* intermetallic Fe5Co2Rh in I4/mmm: HSE06 electronic density of states near the Fermi level (within about 0.4 eV) 0.221 states/eV per atom, spin polarization near the Fermi level -12.82 %, maximum local spin moment 3.244 μB
* (010) intermetallic Sr2Cu surface in Pnma, slab thickness = 6.4 Å: PBEsol calculated band gap E_g 0.0 eV
* intermetallic Pt4NiAl5 in Cmmm: AM05 (remark: doubtful: it includes the strain energy of another functional's geometry) E_f -0.8 eV per atom
* (001) lithium oxide surface in P42/mnm, slab thickness = 18.4 Å: rev-vdW-DF2 (remark: doubtful: it includes the strain energy of another functional's geometry) surface energy γ 1.3 J m⁻²